r²SCAN+rVV10 predicts that tetragonal (P42/nmc) Hf0.5Zr0.5O2 with W on 12.5% of the cation sites and compensating vacancies on 6.25% of the cation sites (stress-free, one quasi-random Zr14Hf12W4O64 cell) (remark: the tetragonal cell is distorted, and is tetragonal only on average) has an effective coordination of W atoms of 5.0, an average bond length of W of 1.876 Å, an effective coordination of Hf atoms of 6.8, an average bond length of Hf of 2.141 Å, an effective coordination of Zr atoms of 6.7 and an average bond length of Zr of 2.145 Å.